Co3NiCu3Hg (P-6m2), on the lattice of Co3NiCu3Zn by LDA (VWN) => density of states within about 0.2 eV of the Fermi energy 0.892 states/eV per atom, degree of spin polarisation around EF -58.13 %, max. atomic spin moment ms 1.392 Bohr magnetons
MoTi (Cmmm) by PBEsol => density of states within about 0.2 eV of the Fermi energy 1.208 states/eV per atom, Fermi velocity averaged over the Fermi surface 4.409 10⁵ m/s
SiSn (Fm-3m) by LDA (remark: doubtful: the k-mesh, or the interpolation on it, may be too coarse) => density of states within about 0.2 eV of the Fermi energy 0.517 states/eV per atom, Fermi velocity averaged over the Fermi surface 12.98 10⁵ m/s
Ni2Ag3Al3 (P4mm), on the lattice of Ni2Cu3Al3 by PBE => density of states within about 0.2 eV of the Fermi energy 0.301 states/eV per atom
Mn2Cu2AsSb (P4mm), +2.4% uniaxial strain parallel to [001] by PBEsol (remark: not the ground state) => density of states within about 0.2 eV of the Fermi energy 0.615 states/eV per atom, degree of spin polarisation around EF -34.18 %, max. atomic spin moment ms 3.488 Bohr magnetons, elastic strain energy 2.151 meV per atom, stress along the uniaxial loading direction (positive for tension) 1.587 GPa
CuCo2 (P-3m1) by r2SCAN => density of states within about 0.2 eV of the Fermi energy 0.528 states/eV per atom, Fermi velocity averaged over the Fermi surface 4.993 10⁵ m/s, degree of spin polarisation around EF -50.41 %, max. atomic spin moment ms 1.796 Bohr magnetons
W3Zr2N5 (R-3m), under an applied pressure of 20 GPa by r2SCAN => density of states within about 0.2 eV of the Fermi energy 0.385 states/eV per atom
Ge3C (P63mc), +0.75% biaxial strain in the (0001) plane by GFN1-xTB (tight binding) => density of states within about 0.2 eV of the Fermi energy 0.124 states/eV per atom, elastic strain energy 1.122 meV per atom, avg. in-plane stress (+ = tension) 1.263 GPa